Computed values

Q: What does DFT (PBEsol) give for cubic gallium nitride (temperature: 300)?
A: The lattice thermal conductivity along c at 300 K by the Boltzmann equation in PBEsol is 215.61 W/(m K).
Experiment gives GaN (P63mc) a thermal conductivity of 2 W/(cm K) (single crystal, 1e+18 carriers per cm³, along c, 298 K, n-type, laser flash).